DFT results

compound; symmetry; case; theory; ⁷Li isotropic hyperfine coupling constant [MHz]; dipolar HFCC A_dip of ⁷Li (A∥ = A_iso + 2A_dip) [MHz]; CQ(⁷Li) [MHz]; spin density integrated over the atom's Voronoi cell [electrons]
indium gallium zinc oxide; P2/m, monoclinic; substitutional lithium impurity at the zinc site next to a substitutional tin impurity at the gallium site, Ga and Zn ordered in rows, charge +1, spin 1/2, about C1 symmetry, nucleus: Li with 4 O at 1.91 to 2.14 Å, part of the defect, 2.14 Å from the atom with the most spin; r²SCAN on HSE06 geometries; -2.25; 1.58; -0.14; -0.004